Computed values

Formula; Space group; System; Theory; Remark; Result
Al1 C1 Ta1 Zr1(10-10) surface; P6_3mc; slab thickness = 13.7 Å; HSE12s; doubtful: it includes the strain energy of another functional's geometry; surface energy 2.92 J/m²
TaSe4; P4/mcc; (110) surface, 16.7 Å film; HSE; doubtful; work function 4.03 eV
ScZr4In5; P4/mmm; (110) surface, 8.8 Å film; GGA-PBEsol; -; density of states within about 0.2 eV of the Fermi level 1.009 states/eV per atom
Ca1 Cd1 Cs2 I6(10-10) surface; P-3m1; slab thickness = 14.3 Å; HSE; -; ionization energy 6.15 eV
C1 N3 Ti2 Zr2(11-20) surface; R3m; slab thickness = 7.8 Å; WC; -; work function 2.73 eV
Ni1 Sn1; -; thin (11-20)-oriented layer, approximately 14 Å thick, with Al on the outermost Sn sites; GGA-PBEsol; -; "mean distance to the nearest neighbour 2.472 Å; height between the outermost atoms 11.63 Å; distance from a replaced site to the nearest atom of the rest of the film 2.368 Å"
ordered Cd0.5Zn0.5Se0.5Te0.5; R3m; neutral Zn antisite on the Te site, 28-atom cell, chemical potentials of the pure elements; GGA-PBEsol; -; formation energy 2.03 eV
Heusler FeCo2Ga; -; -; optB86b-vdW+SOC; -; "density of states within about 0.4 eV of the Fermi level 0.549 states/eV per atom; largest spin moment on one atom 2.716 μB; largest orbital moment on one atom, in size 0.053 μB"
Bi1 Ca2 Pd2(010) surface; C2/c; slab thickness = 5.6 Å; HSE; doubtful: it includes the strain energy of another functional's geometry; surface energy 0.74 J/m²
Zr5Cu3; P4/mmm; neutral Zr vacancy (site 1 of 3), 32-atom cell, Zr-rich; MACE-MPA-0 (machine-learned potential); -; formation energy 1.70 eV
YPd2Sn2; P4/nmm; -; PET-OMat-S (machine-learned potential); -; "shear modulus (Hill average) 16.26 GPa; Young's modulus (Hill average) 46.11 GPa; elastic constant C11 98.53 GPa; elastic constant C12 84.69 GPa; elastic constant C13 88.93 GPa; elastic constant C33 131.2 GPa"
Ag2 Se3 Si1(010) surface; P2_1/c; slab thickness = 6.9 Å; r²SCAN; -; ionization energy 5.69 eV